Computed values

compound & system & functional & remark & result \\
\hline
SiO$_{2}$ (nitrided) on SiC (4H polytype, polar planes) & Si atom (bonded to 2 O at 1.59 to 1.62 Å and 2 N at 1.77 Å; 1.6 Å into the amorphous SiO2 from the interface at the Si face (0001) of 4H-SiC) in a stack & PBEsol ΔSCF on HSE06 geometries & atoms' shifts narrowly missed their lab check; one small model of the interface; the frozen core made Si's shifts 12% too large in test molecules; includes this model's interface dipole & Si 2p CLS vs. mean BE inside 4H-SiC 1.64 eV; initial-state part of the Si 2p XPS chemical shift, measured from the mean peak position inside the 4H-SiC 0.74 eV; electronic relaxation contribution to the Si 2p BE shift from the average over interior silicon atoms of the 4H-SiC 0.90 eV \\
Si(001)–SiO$_{2}$ interface model 2 & Si atom (bonded to 1 O at 1.64 Å, 1 H at 1.65 Å and 2 Si at 2.33 to 2.35 Å; bonded to the added H; 2.8 Å into the Si from the interface) at an O vacancy with added H (charge +1; 1.3 Å into the Si from the interface) in a stack & PBEsol ΔSCF on HSE06 geometries & atoms' shifts narrowly missed their lab check; one small model of the interface; the frozen core made Si's shifts 12% too large in test molecules & Si 2p binding energy minus its mean over interior atoms of the silicon without the defect 1.72 eV; Si 2p binding energy shift due to initial-state effects, relative to the line averaged over the silicon interior before the defect is introduced 1.59 eV; Si 2p XPS shift, screening part (ref. average peak position inside defect-free silicon) 0.13 eV \\